Computed values

A sheet of SnPbSSe was studied in HSE06@PBE (remark: doubtful), where its E_vac − E_CBM equals 3.2 eV.
An isolated sheet of BiSbTe3 (under an in-plane biaxial strain of +2.4%) was studied in PBEsol+D3(BJ), where its E_vac − E_CBM equals 4.6 eV.